First-principles data

Compound  Symmetry  Case  Functional  max. displacement of host atoms [Å]
ordered Sn0.125Si0.375Ge0.5  Amm2, No. 38  neutral H_i center, 32-atom cell  GGA-PBE  0.534